Computed values

| compound | space group | case | functional | result |
|---|---|---|---|---|
| Sc3SbSe2 | C2/c | - | PBEsol | atomic volume 21 Å³/atom |
| kutnohorite CaMnC2O6 | - | - | r²SCAN+U | ΔH_f -2.2 eV atom⁻¹ |
| MnCu2Te3 | P21/m | - | r²SCAN | maximum atomic magnetic moment μ_max 3.91 μ_B; net magnetization 0.28 T; abs(P(E_F)) 54 %; min(E_non-FM) − E_FM 18 meV per magnetic atom |
| Ga2CaH2(01-11) | P-3m1 | - | r²SCAN+rVV10 | work function φ 4.0 eV |
| MgCu2SiTeSe3 | Cm | - | r²SCAN's bands fitted to HSE06's (with spin-orbit coupling) | energy gap E_g of the band structure used, at the HSE06+SOC level 1.70 eV |
| chalcopyrite BeSiAs2 | - | - | ensemble Monte Carlo (on r²SCAN's valleys corrected by HSE06) | 600 K electron drift velocity under an applied field of 100 kV/cm 0.71 10⁷ cm/s |
| PdLi2O2 | Immm | temperature: 600, bands: hse06, doping: 19 | Boltzmann transport at a constant relaxation time (r²SCAN's bands fitted to HSE06's, with spin-orbit coupling) | thermopower at n = 10¹⁹ cm⁻³ and T = 600 K within the constant scattering time approximation -480 uV/K; conductivity mass of electrons (n = 10¹⁹ cm⁻³, T = 600 K) 1.04 mₑ; n-type complexity factor N_v*K* at 600 K and n = 10¹⁹ cm⁻³ 2.8; maximum n-type power factor at 600 K (τ = 10 fs) 33.9 μW/(cm K²); maximum n-type power factor along the best axis at 600 K (τ = 10 fs) 60.6 μW/(cm K²); ratio of the maximum n-type power factor along the best axis to the worst-axis power factor at the same carrier concentration and 600 K 9.6 |
| KIrS2 | R-3m | - | r²SCAN+rVV10 | ρ_calc 6.24 g cm⁻³; formation energy with respect to competing phases -63 meV per atom; atomisation energy per atom 4.55 eV atom⁻¹ |
| AlNi15Fe4 | P4/mmm | - | r²SCAN, with independent particles | film extinction coefficient at 193 nm 1.73; real part of the film's complex refractive index at 193 nm 1.52; thickness for OD 3 at 193 nm 63 nm |
| titanium carbosilicide | P63/mmc | - | r²SCAN | London magnetic penetration depth of the defect-free crystal (r2SCAN plus any SOC correction) 54 nm; intrinsic coherence length ξ_0 (r²SCAN, SOC-corrected where applicable) 1969 nm; λ⟨ω²⟩ (r2SCAN, with any SOC correction) 604 meV²; logarithmically averaged phonon energy ħω_log 29.8 meV |
| ScSeS | P-1 | - | r²SCAN+rVV10 | ρ_calc 4.09 g cm⁻³; formation energy with respect to competing phases 54 meV per atom; atomisation energy per atom 5.06 eV atom⁻¹ |
| Ba3W2O9 | R-3c | - | HSE06 | calculated band gap 5.0 eV |
| magnesium monosulfide | F-43m | - | r²SCAN | largest principal value of the r2SCAN BTE lattice thermal conductivity tensor at 300 K 43.29 W/(m·K) |
| GdAu | Cmcm | (101) surface | r²SCAN | surface energy 1.0 J/m2 |
| Ca5Ni2P | I4/mcm | - | r²SCAN | net spin moment 0.0 μB per atom |
| ZnHgMg2Se4 | I-42m | - | r²SCAN | high-frequency dielectric constant ε_∞ (r2SCAN) 5.95 |